First-principles data

Formula & Symmetry & Method & Mean distance between the platinum site and the 13 closest atoms [angstrom] \\
\hline
CoPtSi$_{2}$ & P2$_{1}$ & DFT (PBE) & 2.717 \\